DFT results

* α-cristobalite SiO2(101) with 4.9 Q3 silanols per nm², etch step (*NH)3SiF + HCl(g) → (*NH)2SiClF + *NH2 (HCl breaking the Si-N back bond; NH in place of three of the site's O neighbours), in-plane supercell area: 1.63 nm2: ωB97M-V//r2SCAN+rVV10 with a CCSD(T) cluster correction (remark: r2SCAN+rVV10 missed its lab check on barriers; a higher saddle may lie on the way; the saddle covers only a later part of the step; the saddle covers only part of the step) reverse barrier (from an intermediate) 0.28 eV
* Si(001)-(2×1), bare except at the reaction site, reaction AsH* → As* + H* (decomposition of an adsorbed fragment; the group's H moves to a surface Si atom that is two bonds from its site) bridging the two atoms of one dimer (Si and Si), 2.36 nm² simulation cell: r2SCAN+rVV10 (remark: this method missed its lab check on barriers; a spin crossing wasn't calculated; its electronic state is in doubt; the path was followed in a higher electronic state) reverse barrier 1.03 eV
* Si dangling bond back-bonded to two Si and one O near the interface of the HfO2/SiO2/Si(001) stack, 0.5 Å into the Si from interface 4, the lower (001) face of Si against SiO2, total charge 0, reaction: Si-H + H′2 → Si-H′ + HH′: RPBE (remark: one path at one site in one model; the same calculation in HSE06 missed its lab check) reverse barrier 2.26 eV